Simulation summary

compound	space group	method	remark	formation energy [eV per atom]	observed
SnGeSe₄	#164	PET-OMat-S (machine-learned potential)	doubtful: it includes the strain energy of another functional's geometry	-0.20	-
GaAl2BN4	Fmm2	DFT-PBEsol	doubtful: it includes the strain energy of another functional's geometry	-0.98	-
TaMoC2	P-3m1	DFT-r2SCAN	-	-0.14	-
HfNb₂TaSi₄	#25	DFT-PBEsol	doubtful: it includes the strain energy of another functional's geometry	-0.40	-
SrPdO₂	#123	MACE-MPA-0 (machine-learned potential)	-	-1.72	-
Sr₄Bi₂PN	#38	DFT (LDA)	doubtful: it includes the strain energy of another functional's geometry	-0.91	-
HgMg₂S₂Se	#156	r²SCAN+D3(BJ)	doubtful: it includes the strain energy of another functional's geometry	-1.15	-
RuCoPtSi₆	#63	DFT-PBEsol	doubtful: it includes the strain energy of another functional's geometry	-0.47	-
Pd₂MnPt₃Ni₂	#65	DFT (LDA)	doubtful: it includes the strain energy of another functional's geometry	-0.06	-
NbP	#216	WC	-	-0.04	-
Zn6S5Se	P-4m2	DFT-PBEsol	-	-0.80	-
Ag₃AuS₂	#72	PBE+D3(BJ)	doubtful: it includes the strain energy of another functional's geometry	0.07	-
Al5GaN6	P4/mmm	PET-OMAD-S (machine-learned potential)	-	-1.18	-
ScNbC2	P4/mmm	DFT-PBEsol	-	-0.65	-
SnGe₂SiO₈	#71	SevenNet-0 (machine-learned potential)	-	-1.84	-
Pb₂ZrSnO₆	#25	DFT-PBE	-	-1.91	-
Sr2HfSnO6	P4/mmm	DFT-r2SCAN	doubtful: it includes the strain energy of another functional's geometry	-3.13	-
NbWSi₄	#22	PET-MAD-S 1.6 (machine-learned potential)	-	-0.37	-
FeCoNi₂Si₈	#8	DFT-PBE	-	-0.41	-
GaN	#194	r²SCAN+D3(BJ)	-	-0.13	GaN (P63mc): formation enthalpy = -37.7 kcal/mol (standard heat of formation extracted from N2 equilibrium pressure curve, equilibrium N2 pressure)
ZnTe	#194	PET-MAD-S 1.6 (machine-learned potential)	-	-0.36	ZnTe (F-43m): formation enthalpy = -119.3 kJ/mol (298 K)
Bi4Se3	R-3m	DFT-PBE	-	-0.28	-
MgMnF₄	#65	DFT-PBEsol	-	-2.91	-
RbSn₂N₃O₁₂	#148	PBEsol+D3	doubtful: it includes the strain energy of another functional's geometry	-0.73	-